DFT results

With r²SCAN, we obtain for Zn4Sn2SiGeN8 (P1) a mean distance from Ge to its 4 nearest neighbours of 1.862 Å.

With PET-MAD-S 1.6+D3(BJ) (machine-learned potential), we obtain for calcium magnesium chloride (CaMgCl4) (C2/m, No. 12) a bulk modulus of 22 GPa.